With DFT-r2SCAN, we obtain for SrIn2 (P6_3/mmc, #194) a formation energy of -0.62 eV/atom.
Calculations on Eu2PtBi (Cmcm, #63) with DFT-r2SCAN yield a formation energy of -0.93 eV/atom.
With r2SCAN+U, we obtain for K2Cr3SbO8 (P2_1/c, #14) a formation energy of -2.17 eV/atom.
Experimentally, Pb3V2O8 (P21/c) has a formation enthalpy of -2374 kJ/mol (298 K). Calculations on Pb3V2O8 (C2, #5) with DFT-PBE yield a formation energy of -1.91 eV/atom.